Simulation summary

Compound  System  Method  Remark  Result
clean (111) surface of iridium  band of the C-H stretch of CH bonded to two C and Ru (the higher in wavenumber of 2 such; 6 modes per cell) at the reacting site after the step Ru(EtCp)2 → C14H17Ru* + H* (Ru(EtCp)2 dissociates at a C-H bond of an ethyl's CH3), lateral cell size 1.0 nm²  DFT (PBEsol)  not checked against measurements; the product may have lower forms  integrated IR absorption intensity per cell, polarised along the surface normal 4.4 km/mol
α-cristobalite SiO2(101) with 4.9 single silanols per nm²  band of the bend of OH bonded to Si (the higher in wavenumber of 2 such; one mode per cell) at the reacting site before the step Hf-O-H* + SiMe3(NMe2) → Hf-O-SiMe3* + HNMe2 (earlier: HfCl4 binds at O-H and loses Cl as HCl, then H2O replaces the grafted group's Cl with OH, releasing HCl (three times)), 1.6 nm² cell  rev-vdW-DF2  not checked against measurements  integrated IR absorption intensity per cell, polarised along the surface normal 29 km/mol
m-HfO2(-111) surface without adsorbates  band of the rock of CH3 bonded to N (the highest in wavenumber of 3 such; 2 modes per cell) at the reacting site after the step SiMe2(NMe2)2 → SiMe2(NMe2)* + NMe2*, lateral cell size 1.3 nm²  DFT (PBEsol)  not checked against measurements; the product may have lower forms; rough, from few k-points  integrated IR absorption intensity per cell, summed over both in-plane polarisations 24 km/mol
amorphous InGaZnO4 surface carrying 6.9 × 10¹⁴ OH/cm²  band of the O-H stretch of weakly hydrogen-bonded OH bonded to two Zn (one mode per cell) at the reacting site after the step O-H* + TiCl4 → O-TiCl3* + HCl, lateral cell size 1.2 nm²  DFT (PBEsol)  not checked against measurements; one small patch, and a learned potential made the glass; the product may have lower forms; rough, from few k-points  integrated IR absorption intensity per cell, summed over both in-plane polarisations 190 km/mol